Computed values

rev-vdW-DF2//r²SCAN+rVV10 predicts that HBr/hydroxylated anatase TiO2(001), terminal OH density 4.7 nm⁻² (coverage 0.78 per nm², reacted: split into Br (unbound) and H (on O), 1 Br-H bond opened) (remark: not checked against measurements; the real surface's reconstruction is left out; other products may be lower) has an energy of reactive adsorption from the gas phase, negative for exothermic adsorption of -0.55 eV.
transition-state theory on rev-vdW-DF2//r²SCAN+rVV10 predicts that the reaction FC6H4NH2 → C6H5FN* + H* (by N-H scission, opening one of the surface's Si-O bonds) on amorphous SiO2 with 4.1×10¹⁴ OH/cm² (1.45 nm² surface unit cell, gas-phase pressure of 10 Pa) (remark: this method missed its lab check on sticking probabilities; one patch of a glass that a learned potential made; the slab has a lower form; with estimated vibrations) has a lg(k/s⁻¹) for the reaction starting from the adsorbed state, 250 °C of -4.5.
scalar-relativistic r²SCAN predicts that an isolated pair of neutral Ba and La atoms (lowest electronic state found, relative to the separate atoms) (remark: not checked against measurements) has a pair interaction energy at an interatomic distance of 0.35 Å of 11016.8 eV, a pair interaction energy at an interatomic distance of 0.4 Å of 7588.2 eV, a pair interaction energy at an interatomic distance of 0.45 Å of 5405.5 eV, a pair interaction energy at an interatomic distance of 0.5 Å of 3829.7 eV, a pair interaction energy at an interatomic distance of 0.6 Å of 2088.8 eV and a pair interaction energy at an interatomic distance of 0.7 Å of 1265.9 eV.
harmonic transition-state theory on r²SCAN+rVV10//rev-vdW-DF2 predicts that the reaction RhCp(CO)2* → RhCp(CO)* + CO* on Rh(111) precovered with 1.9 (Cp) per nm² (1.57 nm² cell) (remark: the same calculation in rev-vdW-DF2 missed its lab check on clean surfaces' barriers; the slab's lower magnetic state isn't used; may be too fast, as any rise to the separated fragments isn't counted) has a log₁₀ of the forward rate constant kf (s⁻¹) at 200 °C of 12.0, a log₁₀ of the forward rate constant kf (s⁻¹) at 300 °C of 12.2, a log₁₀ of the forward rate constant kf (s⁻¹) at 400 °C of 12.3 and a log10(reaction probability per collision from the gas) at 300 °C, site blocking by the layer ignored of 0.0.
rev-vdW-DF2 gives an isolated Al adatom on the bare GaN(10-10) surface (no reaction with the surface) (remark: the same calculation in r2SCAN+rVV10 missed its lab check) an E_bind vs. free atom (> 0 if bound) of 2.90 eV.
transition-state theory on ωB97M-V//r²SCAN+rVV10 gives the reaction [C4H8O]* + Ru(chd)(CO)3 → [C4H8O]Ru(chd)(CO)2* + CO (Ru(chd)(CO)3 = tricarbonyl(1,3-cyclohexadiene)ruthenium) at a full inhibitor layer of butanal (bound by butanal → C4H8O*; 0.9 per nm²) on amorphous Si3N4 with 4.3 NH2 and 4.3 NH per nm² (1.16 nm² cell, gas at 10 Pa) (remark: not checked against measurements; a structure isn't fully relaxed; from a constrained structure, not a true saddle; its edge-sharing tetrahedra may be unusually reactive; one patch of a glass that a learned potential made; the final products' energy is unknown; the slab has a lower form; with estimated vibrations) a common logarithm of the net per-site reaction rate in s⁻¹ at 150 °C, competition from other reactions ignored of -41.6, a common logarithm of the net per-site reaction rate in s⁻¹ at 250 °C, competition from other reactions ignored of -33.9 and a common logarithm of the net per-site reaction rate in s⁻¹ at 350 °C, competition from other reactions ignored of -28.6.
transition-state theory on r²SCAN+rVV10 predicts that the reaction [C5H4N]* + Hf(NMe2)4 → NMe2* + [C5H4N]Hf(NMe2)3* (Hf(NMe2)4 = tetrakis(dimethylamido)hafnium) at a full inhibitor layer of pyridine (bound by pyridine → C5H4N* + H*; 3.8 per nm²) on bare C54-phase TiSi2(001) (1.57 nm² surface unit cell, gas-phase pressure of 10 Pa) (remark: not checked against measurements; from a constrained structure, not a true saddle; the slab has a lower form; with estimated vibrations) has a log10 of the forward prefactor in s⁻¹ at 250 °C, with the adsorbed state as the initial state of 8.1 and a lg(k/s⁻¹) for the reaction starting from the adsorbed state, 250 °C of -25.4.
GGA-PBEsol gives a-Ti3Al (quenched from the melt) (remark: a learned potential made the glass) a typical distance from each Al atom to its closest Al neighbor of 2.66 Å, a typical interatomic distance from aluminum to the closest titanium of 2.66 Å and a typical distance from each Ti atom to its closest Ti neighbor of 2.65 Å.
r²SCAN+rVV10 with HSE06 band edges gives interstitial C in Ge4Se3S (P-1) (an ordered alloy) (remark: a lower state may be missing; a charge may not be stable) a (2+/+) charge transition level above the VBM of 0.19 eV, a (2+/+) charge transition level below the CBM of 1.26 eV, a (+/0) charge transition level above the VBM of 0.31 eV, a (+/0) charge transition level below the CBM of 1.14 eV, a (0/-) charge transition level above the VBM of 0.38 eV and a (0/-) charge transition level below the CBM of 1.08 eV.
LAK on r²SCAN geometries gives an In atom (neighbours O at 2.01, 2.08, 2.09 and 2.11 Å; nearest metal Zn at 3.02 Å; 3.68 Å from the defect) at interstitial H (charge 0; as H on metal; nearest metals Zn at 1.8 Å, Ga at 3.1 Å, Zn at 3.2 Å, In at 3.2 Å and In at 3.3 Å) in amorphous InGaZnO4 with a low mass density of 5.24 g cm⁻³ (remark: a learned potential made the glass; this form is never the stable one in HSE06) an integrated s spin density within the atom's PAW sphere of 0.000 electrons, an atomic p spin population (PAW sphere) of 0.000 electrons and an atomic d spin population ρd within the PAW radius of 0.000 electrons.
rev-vdW-DF2//r²SCAN+rVV10 gives the reaction O-H* + Hf(NMe2)4 → O-Hf(NMe2)3* + HNMe2 (Hf(NMe2)4 = tetrakis(dimethylamido)hafnium) at a full inhibitor layer of chlorotrimethylsilane (bound by SiMe3Cl + H* → SiC3H9* + HCl; 2.5 per nm²) on amorphous HfO2 with 6.7 OH per nm² (1.19 nm² cell) (remark: not checked against measurements; a surface atom is drawn up, over an unknown barrier; from a constrained structure, not a true saddle; one patch of a glass that a learned potential made; the true top may be higher) an ETS − E(separated reactants) of 0.79 eV, an activation barrier from the adsorbed state of 1.52 eV and an ETS(inhibited) − ETS(uninhibited), each at its best site of 2.46 eV.
harmonic transition-state theory on RPBE//rev-vdW-DF2 gives the elementary step RuH(PF3)2* → Ru(PF3)2* + H* on the Ru/Si-terminated (110) surface of RuSi in the CsCl structure type a log₁₀ of the forward rate constant kf (s⁻¹) at 200 °C of 7.1, a log₁₀ of the forward rate constant kf (s⁻¹) at 300 °C of 8.2, a log₁₀ of the forward rate constant kf (s⁻¹) at 400 °C of 8.9 and a log10 of the reverse rate constant in s⁻¹ at 300 °C, per site at unit coverages of 10.3.